ZrHf3O8 in Pm by r²SCAN+D3(BJ) (remark: doubtful: it includes the strain energy of another functional's geometry) -> formation energy per atom -3.73 eV per atom
InSc2YN4 in P4mm, (001) biaxial strain, ε = +2.25% by PET-OMAD-S+D3(BJ) (machine-learned potential) -> V/N 12.4 Å^3/atom
Cd2GeSiAs4 in I-4, at 3 gigapascals by DFT-HSE06 (remark: without LO-TO splitting) -> top zone-centre optical mode 406 cm⁻¹
SbRuO3 in R3c by DFT-HSE06 (remark: doubtful: it relaxed to a cell whose proportions differ from the given one's by over 8%) -> computed E_gap 0.00 eV
ZnCdSSe in Pm by r²SCAN+D3(BJ) -> V/N 23.5 Å^3/atom
RuHfK2O6 in Fm-3m, with the lattice vectors of K2NbRuO6 by SCAN -> N(E) within ~0.2 eV of EF 0.487 states/eV per atom
B20 RuGe in P213 by DFT-PBEsol -> formation energy per atom -0.32 eV per atom
Zn2SrBaSi2 in P-3m1 by DFT-PBEsol -> elastic tensor component C33 73.33 GPa, elastic tensor component C44 35.33 GPa, Poisson's ratio νH in the Hill approximation 0.215, polycrystalline longitudinal elastic wave velocity vl 4.675 km/s, isotropic aggregate VS 2.816 km/s, elastic Debye temperature θD 319.5 K